Simulation summary

Calculations on HfSb in Cmcm with rev-vdW-DF2 yield a formation energy of -0.5 eV/atom.
Calculations on Tc<sub>2</sub>N in P6<sub>3</sub>/mmc with r2SCAN yield a formation energy of -0.2 eV/atom.
Calculations on V<sub>7</sub>Pt in Im-3m with r2SCAN yield a formation energy of -0.2 eV/atom.
With r²SCAN+rVV10, we obtain for TaSbO<sub>4</sub> in I4<sub>1</sub>/amd a formation energy of -2.1 eV/atom.
With r²SCAN+U, we obtain for Li<sub>2</sub>Mg<sub>5</sub>Si<sub>4</sub>O<sub>14</sub> in P-1 (non-spin-polarized) a formation energy of -3.0 eV/atom.
Calculations on AgCdO2 in P-1 with HSE06 yield a formation energy of -0.5 eV/atom.
Calculations on PaVO5 in C2/c with r²SCAN+U yield a formation energy of -3.1 eV/atom.
With r2SCAN, we obtain for Hg<sub>2</sub>GeSe<sub>4</sub> in I-4 a formation energy of -0.3 eV/atom.